Calculated properties

When Ga2PCl (P-6m2, no. 187) is calculated with rev-vdW-DF2, the lattice constant a is 3.855 Å, the lattice constant c is 17.71 Å, the density is 3.000 g/cm³ and the mean distance to the nearest neighbour is 2.475 Å. We ran GGA-PBE on Ti3SeS2 (P-6m2, no. 187) (uniaxial strain ∥ [0001]: -0.5%) and found that its lattice constant a is 3.322 Å, its lattice constant c is 9.799 Å, its density is 5.084 g/cm³, its mean distance to the nearest neighbour is 2.500 Å, its shortest distance from S to its first shell of neighbours is 2.481 Å and its longest distance from S to its first shell of neighbours is 2.493 Å. When PtPdNi2Ge4 (Pm, no. 6) (biaxially strained by -1% in the (001) plane) is calculated with GGA-PBEsol, the lattice constant a is 5.462 Å, the lattice constant b is 3.497 Å, the lattice constant c is 6.043 Å, the density is 10.21 g/cm³, the mean distance to the nearest neighbour is 2.387 Å and the shortest distance from Ni to its first shell of neighbours is 2.363 Å. When ScInO3 (R32, no. 155) (under an applied pressure of 4 GPa) is calculated with GGA-PBEsol, the lattice constant a is 5.367 Å, the lattice constant c is 14.29 Å, the density is 5.805 g/cm³, the mean distance to the nearest neighbour is 2.078 Å, the shortest distance from Sc to its first shell of neighbours is 2.052 Å and the longest distance from Sc to its first shell of neighbours is 2.168 Å. When Na2Li2TeSe3 (P3m1) (at 0.5 GPa) is calculated with GGA-PBE, the lattice constant a is 4.529 Å, the lattice constant c is 10.79 Å, the density is 3.675 g/cm³, the mean distance to the nearest neighbour is 2.737 Å, the shortest distance from Na to its first shell of neighbours is 2.880 Å and the longest distance from Na to its first shell of neighbours is 3.033 Å. We ran GGA-PBEsol on BiCrO3 (R32, no. 155) and found that its lattice constant a is 5.607 Å, its lattice constant c is 13.93 Å, its density is 8.117 g/cm³, its mean distance to the nearest neighbour is 2.068 Å, its shortest distance from Bi to its first shell of neighbours is 2.267 Å and its longest distance from Bi to its first shell of neighbours is 2.472 Å. When BiCrO3 (perovskite, C2/c) is measured, the density is 8.715 g/cm³ (from unit-cell volume). When TaNbRu5Pt (Pmm2) (-2% biaxial strain in the (001) plane) is calculated with GGA-PBE, the lattice constant a is 3.827 Å, the lattice constant b is 3.835 Å, the lattice constant c is 7.967 Å, the density is 13.84 g/cm³, the mean distance to the nearest neighbour is 2.709 Å and the shortest distance from Ru to its first shell of neighbours is 2.709 Å. We ran GGA-PBE on ordered Cd0.5Hg0.5Se (P-4m2, no. 115) (biaxially strained by -1% in the (001) plane) and found that its lattice constant a is 4.369 Å, its lattice constant c is 6.304 Å, its density is 6.500 g/cm³, its mean distance to the nearest neighbour is 2.687 Å, its shortest distance from Se to its first shell of neighbours is 2.681 Å and its longest distance from Se to its first shell of neighbours is 2.706 Å. We ran r2SCAN meta-GGA on BaPbHfZrO6 (Pmmm, no. 47) (uniaxial strain ∥ [010]: -1%) and found that its lattice constant a is 4.177 Å, its lattice constant b is 5.835 Å, its lattice constant c is 5.918 Å, its density is 8.177 g/cm³, its mean distance to the nearest neighbour is 2.245 Å and its shortest distance from Pb to its first shell of neighbours is 2.917 Å. When NbP (I4_1md, no. 109) is calculated with GGA-PBE, the lattice constant a is 3.344 Å, the lattice constant c is 11.44 Å, the density is 6.434 g/cm³ and the mean distance to the nearest neighbour is 2.541 Å. In experiments on it, a = 3.334, c = 11.378 Å (β, NbAs type) and the density is 6.5 g/cm³ (tetragonal, 298 K). We ran r2SCAN meta-GGA on BaCuSb (P6_3/mmc, no. 194) (under an applied pressure of 1 GPa) and found that its lattice constant a is 4.573 Å, its density is 6.227 g/cm³, its mean distance to the nearest neighbour is 2.944 Å and its mean distance from the Sb site to its 3 nearest neighbours is 2.640 Å. As measured, BaCuSb (BeZrSi type, P63/mmc) at ambient pressure has a = 4.614, c = 9.412 Å. We ran PBE+D3(BJ) on In2Ga2Se3Te (P3m1, no. 156) (biaxially strained by -3% in the (0001) plane) and found that its lattice constant a is 3.849 Å, its lattice constant c is 16.80 Å, its density is 5.655 g/cm³, its mean distance to the nearest neighbour is 2.578 Å, its shortest distance from Ga to its first shell of neighbours is 2.503 Å and its longest distance from Ga to its first shell of neighbours is 2.614 Å.